DFT results

| compound | theory | remark | energy of the substitutional O above the most stable state of O there [eV] | energy of the interstitial O above the most stable state of O there [eV] |
|---|---|---|---|---|
| O diffusion along the Σ13 (510)[001] symmetric tilt grain boundary in bcc Mo | RPBE | the same calculation in r2SCAN missed its lab check | 0.98 | 0.00 |
| O diffusion along the Σ5 (001) twist grain boundary in fcc Rh | r2SCAN meta-GGA | this method missed its lab check | 0.30 | 0.00 |
| O diffusion along the (10-12)[1-210] symmetric tilt grain boundary in hcp Ru | DFT (PBEsol) | the same calculation in r2SCAN missed its lab check | 0.49 | 0.00 |
| diffusion of O along the Σ11 (113)[1$\bar{1}$0] symmetric tilt GB in fcc Cu | r2SCAN meta-GGA | this method missed its lab check | 0.49 | 0.00 |